Simulation summary

DFT-LDA predicts that monoclinic ZrMo<sub>2</sub>Cr [P2/m, No. 10] has a volume of 15 Å³ per atom.